compound, system, method, B Hirshfeld charge [e], minimum Hirshfeld charge on a single Cl atom [e], Hirshfeld charge of the most positive chlorine atom [e], Hirshfeld spin density on B, lowest integrated spin density on a single Cl atom (Hirshfeld partitioning), max. Hirshfeld spin on any one Cl atom
gaseous BCl3(NHMe2)⁺, "doublet, in loosely held pieces, cation of: trichloro(dimethylamine)boron", ωB97X-D3(BJ), 0.17, -0.04, 0.02, 0.00, 0.00, 0.01